Computed values

DFT-HSE06 gives Mg3NiF8 [P2/m] (remark: doubtful) a calculated widest gap near the Fermi level of 6.411 eV.

LAK predicts that the α-quartz silicon(IV) oxide (10-10) surface (thickness t = 10.0 Å) has an electron affinity of 3.66 eV. In experiments on SiO2 (amorphous), the electron affinity is 0.9 eV (298 K).

DFT-PBE gives AgCuAl2O4 [P-6m2] a lattice constant a of 2.901 Å and a lattice constant c of 11.88 Å.

DFT-PBE gives a (110)-oriented film of scandium monoselenide (roughly 12 Å in thickness, outermost Se sites occupied by Te) a density of states within about 0.2 eV of the Fermi level of 0.595 states/eV per atom.

HSE06@PBE gives ferroelectric orthorhombic zirconium(IV) oxide a calculated widest gap near the Fermi level of 5.860 eV and a calculated gap between filled and empty levels of 5.860 eV. In the lab, ZrO2 (phase not stated) shows a band gap of 5.6 eV (nominal reported gap).

SevenNet-l3i5 (machine-learned potential) gives Ni_Ir in Mo3Ir [Pm-3n] (1 of 8 replaced) a substitution energy of 0.48 eV.

DFT-PBE gives a (11-20)-oriented film of molybdenum monocarbide (≈7-Å-thick layer) a density of states within about 0.2 eV of the Fermi level of 0.469 states/eV per atom.

DFT-PBEsol gives the GaVC2 (11-20) surface [P63mc] (thickness t = 6.6 Å) an electron affinity of 4.12 eV.